DFT results

We ran PET-MAD-S 1.6 (machine-learned potential) on monoclinic Ba$_2$SnP$_2$ (No. 14) and found that its elastic Debye temperature is 212.9 K.